DFT results

| compound | symmetry | theory | remark | formation energy [eV per atom] |
|---|---|---|---|---|
| HgZn₄S₄Te | No. 44 | r²SCAN | - | -0.73 |
| U2Hf | P6/mmm | GGA-PBEsol | - | 0.09 |
| Zr₆PdBi₂ | No. 189 | GGA-PBEsol | - | -0.46 |
| Fe₂IrAl₃ | No. 123 | vdW-DF2 | doubtful: it includes the strain energy of another functional's geometry | -0.46 |
| AlIr₂Cu₂₁ | No. 10 | GGA-PBEsol | - | -0.01 |
| Lu₂MoO₆ | No. 121 | GGA-PBEsol | - | -2.94 |
| In₅GaAl₂N₄As₄ | No. 6 | DFT-LDA | doubtful: it includes the strain energy of another functional's geometry | -0.30 |
| CO₂ | No. 60 | r²SCAN | doubtful: it includes the strain energy of another functional's geometry | -1.34 |